Calculated properties

r2SCAN run on Cu₂GaAlO₄ (#12), (101̄) facet finished: E_surf = 0.96 J m-2
strained cells' levels (r2SCAN, without spin-orbit coupling) run on Na₅SrNbP₄ (#36), temperature: 900, bands: hse06, carriers: holes, doping: 19 finished: deformation potential constant for holes = 2.1 eV